Computed values

r2SCAN+rVV10 gives Rb₂MnCrS₄ [Fddd, No. 70] a G-modulus of 10.4 GPa, a Young's modulus of 26.8 GPa, a negative ratio of transverse to axial strain of 0.29, a ρ of 3.11 g/cc, a bulk modulus (K) of 19.9 GPa and a universal anisotropy index A^U of 1.3.
r2SCAN meta-GGA gives VAsO₄ [Pnna, No. 52] a r2SCAN band gap without spin-orbit coupling of 1.68 eV.